| compound | symmetry | method | cell volume per atom [A^3/atom] |
|---|---|---|---|
| AuMg4 | I4/mmm, tetragonal | DFT (PBEsol) | 20.4 |